Computed values

- monoclinic CaNb₃O₈ in #8: MACE-MPA-0 (machine-learned potential) G_H 28.85 GPa, Hill-averaged Young's modulus 80.32 GPa, VRH Poisson's ratio 0.392, polycrystalline longitudinal sound velocity 6.274 km/s, isotropic aggregate V_S 2.643 km/s, Debye characteristic temperature from elastic data 361.0 K
- rhombohedral ZnSn₂Bi in #160: PET-MAD-S 1.6 (machine-learned potential) G_H 13.97 GPa, Hill-averaged Young's modulus 38.34 GPa, single-crystal elastic constant C11 62.48 GPa, single-crystal elastic constant C12 43.82 GPa, single-crystal elastic constant C13 40.61 GPa, single-crystal elastic constant C33 76.89 GPa
- PtCu2Ni4 in P-1: PET-OMat-S (machine-learned potential) G_H 70.93 GPa, Hill-averaged Young's modulus 189.0 GPa, max. Γ phonon freq. (computed cell) 249.4 1/cm, E_mix (ref. PtNi₆ and PtCu₆, both R3̄) 27.92 meV/atom, VRH Poisson's ratio 0.332, polycrystalline longitudinal sound velocity 5.019 km/s
- monoclinic La₂BiSbO₈ in #5: SevenNet-0+D3(BJ) (machine-learned potential) G_H 50.60 GPa, Hill-averaged Young's modulus 132.8 GPa, max. Γ phonon freq. (computed cell) 632.3 1/cm, E_mix (ref. LaBiO₄ and LaSbO₄, both C2/c) 13.21 meV/atom, VRH Poisson's ratio 0.313, polycrystalline longitudinal sound velocity 5.139 km/s
- hexagonal Ti₄Ir₃ in #176: PET-OMAD-S (machine-learned potential) G_H 67.86 GPa, Hill-averaged Young's modulus 181.9 GPa, single-crystal elastic constant C11 276.1 GPa, single-crystal elastic constant C12 128.8 GPa, single-crystal elastic constant C13 145.1 GPa, single-crystal elastic constant C33 334.6 GPa
- tetragonal Ta₃Mo₅ in #107: EAM (force field) G_H 99.24 GPa, Hill-averaged Young's modulus 261.3 GPa, single-crystal elastic constant C11 371.9 GPa, single-crystal elastic constant C12 162.2 GPa, single-crystal elastic constant C13 175.2 GPa, single-crystal elastic constant C33 364.6 GPa
- Hf2Pt2InSb in I-42d: PET-OMat-S+D3(BJ) (machine-learned potential) G_H 67.92 GPa, Hill-averaged Young's modulus 176.8 GPa, single-crystal elastic constant C11 227.4 GPa, single-crystal elastic constant C12 111.0 GPa, single-crystal elastic constant C13 109.3 GPa, single-crystal elastic constant C33 222.6 GPa
- rhombohedral Cd₄HgS₃Se₂ in #160: PET-MAD-S 1.6 (machine-learned potential) G_H 14.43 GPa, Hill-averaged Young's modulus 39.74 GPa, single-crystal elastic constant C11 78.30 GPa, single-crystal elastic constant C12 44.29 GPa, single-crystal elastic constant C13 38.52 GPa, single-crystal elastic constant C33 83.23 GPa
- monoclinic Hg₈S₆TeSe in #6: Stillinger-Weber (force field) G_H 21.85 GPa, Hill-averaged Young's modulus 58.68 GPa, max. Γ phonon freq. (computed cell) 346.1 1/cm, E_mix (ref. Hg₄S₃Se and Hg₄S₃Te, both Pmn21) 1.532 meV/atom, VRH Poisson's ratio 0.343, polycrystalline longitudinal sound velocity 3.408 km/s
- PdAgZn2 in Fm-3m: MACE-MPA-0 (machine-learned potential) G_H 24.34 GPa, Hill-averaged Young's modulus 67.87 GPa, single-crystal elastic constant C11 113.3 GPa, single-crystal elastic constant C12 103.6 GPa, single-crystal elastic constant C44 59.89 GPa, VRH Poisson's ratio 0.394
- rhombohedral Ga₅N₂As₂Sb in #160: MACE-MPA-0 (machine-learned potential) G_H 20.28 GPa, Hill-averaged Young's modulus 55.48 GPa, single-crystal elastic constant C11 88.22 GPa, single-crystal elastic constant C12 51.76 GPa, single-crystal elastic constant C13 58.72 GPa, single-crystal elastic constant C33 129.8 GPa
- tetragonal Zr₄NbPd₃ in #123: PET-MAD-S 1.6 (machine-learned potential) G_H 25.86 GPa, Hill-averaged Young's modulus 72.05 GPa, single-crystal elastic constant C11 134.2 GPa, single-crystal elastic constant C12 122.1 GPa, single-crystal elastic constant C13 91.66 GPa, single-crystal elastic constant C33 137.4 GPa
- cubic VCrMnSi in #216: PET-OMat-S (machine-learned potential) G_H 113.8 GPa, Hill-averaged Young's modulus 285.6 GPa, single-crystal elastic constant C11 307.2 GPa, single-crystal elastic constant C12 137.3 GPa, single-crystal elastic constant C44 138.4 GPa, VRH Poisson's ratio 0.255
- orthorhombic NbNi₂ in #63: MACE-MPA-0 (machine-learned potential) G_H 68.01 GPa, Hill-averaged Young's modulus 179.7 GPa, VRH Poisson's ratio 0.321, polycrystalline longitudinal sound velocity 5.446 km/s, isotropic aggregate V_S 2.795 km/s, Debye characteristic temperature from elastic data 392.7 K
- monoclinic SrLaCa₂Au₄Ga₄ in #12: SevenNet-0 (machine-learned potential) G_H 15.97 GPa, Hill-averaged Young's modulus 43.70 GPa, max. Γ phonon freq. (computed cell) 163.5 1/cm, E_mix (ref. SrCaAu₂Ga₂ and LaCaAu₂Ga₂, both P3̄m1) 0.306 meV/atom, VRH Poisson's ratio 0.369, polycrystalline longitudinal sound velocity 3.079 km/s
- rhombohedral AgLaO₂ in #166: SevenNet-0 (machine-learned potential) G_H 22.46 GPa, Hill-averaged Young's modulus 62.00 GPa, single-crystal elastic constant C11 129.0 GPa, single-crystal elastic constant C12 62.12 GPa, single-crystal elastic constant C13 58.59 GPa, single-crystal elastic constant C33 163.0 GPa
- monoclinic Co₈Pt₃ in #12: MEAM (force field) G_H 69.19 GPa, Hill-averaged Young's modulus 186.9 GPa, VRH Poisson's ratio 0.351, polycrystalline longitudinal sound velocity 4.877 km/s, isotropic aggregate V_S 2.338 km/s, Debye characteristic temperature from elastic data 336.3 K
- orthorhombic NaMg₂AlSe₂S₂ in #42: PBEsol G_H 12.48 GPa, Hill-averaged Young's modulus 33.97 GPa, max. Γ phonon freq. (computed cell) 433.7 1/cm, E_mix (ref. NaMg₂AlS₄ and NaMg₂AlSe₄, both I4̄2m) 4.585 meV/atom, VRH Poisson's ratio 0.361, polycrystalline longitudinal sound velocity 4.561 km/s
- orthorhombic Cs₂LiSb in #63: PET-MAD-S 1.6 (machine-learned potential) G_H 5.88 GPa, Hill-averaged Young's modulus 15.11 GPa, max. Γ phonon freq. (computed cell) 450.7 1/cm, VRH Poisson's ratio 0.285, polycrystalline longitudinal sound velocity 2.280 km/s, isotropic aggregate V_S 1.249 km/s
- monoclinic In₄AlGaP₄Sb₂ in #8: PET-OMAD-S (machine-learned potential) G_H 28.71 GPa, Hill-averaged Young's modulus 74.16 GPa, max. Γ phonon freq. (computed cell) 415.6 1/cm, E_mix (ref. In₂AlP₂Sb and In₂GaP₂Sb, both Imm2) 0.223 meV/atom, VRH Poisson's ratio 0.292, estimated Vickers hardness (empirical correlation) 4.335 GPa
- tetragonal NaMg₂AlSe₄ in #121: PBEsol G_H 11.37 GPa, Hill-averaged Young's modulus 31.07 GPa, single-crystal elastic constant C11 66.20 GPa, single-crystal elastic constant C12 35.15 GPa, single-crystal elastic constant C13 37.34 GPa
- tetragonal Cs₃KIn₆ in #119: PBEsol G_H 10.86 GPa, Hill-averaged Young's modulus 27.13 GPa, max. Γ phonon freq. (computed cell) 202.0 1/cm, VRH Poisson's ratio 0.249, polycrystalline longitudinal sound velocity 2.572 km/s, isotropic aggregate V_S 1.487 km/s
- Sr2La3ScSn2O12 in R3: MACE-MPA-0 (machine-learned potential) G_H 52.99 GPa, Hill-averaged Young's modulus 137.4 GPa, single-crystal elastic constant C11 217.8 GPa, single-crystal elastic constant C12 106.6 GPa, single-crystal elastic constant C13 69.77 GPa, single-crystal elastic constant C33 134.1 GPa
- MgNi5Te6 in P-31m: MACE-MPA-0 (machine-learned potential) G_H 26.15 GPa, Hill-averaged Young's modulus 70.81 GPa, VRH Poisson's ratio 0.354, polycrystalline longitudinal sound velocity 3.917 km/s, isotropic aggregate V_S 1.863 km/s, Debye characteristic temperature from elastic data 230.3 K